DFT results

Nb3Al5 (space group P4/mmm), Ga substituting for Al (next to 6 Al and 6 Nb), 1 in 20 / r2SCAN / electronic density of states near the Fermi level (within about 0.4 eV) 0.402 states/eV per atom
Pt6AuSn (space group No. 123), Ga substitutional on Au, 1 out of 4 / HISS / electronic density of states near the Fermi level (within about 0.4 eV) 0.615 states/eV per atom